Calculated properties

formula & symmetry & system & method & remark & result \\
\hline
ω-Ti & - & under an applied pressure of 8 GPa & rev-vdW-DF2 & without LO-TO splitting & highest Γ-point phonon frequency 232 cm^-1 \\
GaAlSe$_{2}$Te & R3m & - & r²SCAN+rVV10 & - & density of states within about 0.2 eV of the Fermi energy 0.226 states/eV per atom \\